Calculated properties

* Al2CaP2 (R-3m): the study of doping limits (r2SCAN, against HSE06's band edges) p-type doping limit above the VBM -1.08 eV, n-type doping limit below the conduction band minimum -0.118 eV
* Zn16PtY2 (R3m): r2SCAN+rVV10 modulus of elasticity in shear 54 GPa, Young's modulus E 139 GPa
* MoZrN (P4/nmm): r2SCAN mass density 8.27 g/cm3, energy relative to competing phases 25 meV/atom, E_coh 6.64 eV per atom, N(E_F) 0.39 per eV per atom
* Bi2K3I6Br3 (P21/c): r2SCAN+rVV10 magnetization M 0.0 μB per atom
* Ag16Cd7PdGe8Te8Se24 (Cm): r2SCAN+rVV10 magnetization M 0.0 μB per atom
* Ta2O5 (Pmmn): r2SCAN r2SCAN-calculated ε_inf 4.66; vs observed: Ta2O5 (phase not stated): electronic permittivity 4.84 (refractive index squared)
* Sb3O4F (P21/c): HSE06 computed minimum direct band gap 3.32 eV
* In2O5P (P-1): r2SCAN depth of the hole polaron level 2.04 eV, stabilisation energy of the self-trapped hole relative to the delocalised hole 0.92 eV